Computed values

Crystal & System & Method & Remark & Nuclear quadrupole coupling constant C_Q of ⁶⁷Zn [MHz] \\
\hline
a-InGaZnO$_4$ model prepared by cooling at 270 K/ps & Zn atom (bonded to 4 O; 3.72 Å from the defect) at an O vacancy (charge 0; the missing O was bonded to 1 In, 1 Ga and 2 Zn; nearest metals Ga at 1.5 Å, In at 1.9 Å, Zn at 2.2 Å, Zn at 2.5 Å and In at 3.5 Å) & HSE06 on r2SCAN geometries & such values missed their lab check; a learned potential made the glass & 25.1 \\